According to rev-vdW-DF2, Ru(EtCp)2 adsorbed on bare Ru(0001) (intact molecule, surface coverage 0.99 nm^-2) (remark: at best metastable, as a reacted form is lower in r2SCAN+rVV10) has a shortest C-Ru bond length between adsorbate and surface of 2.35 Å.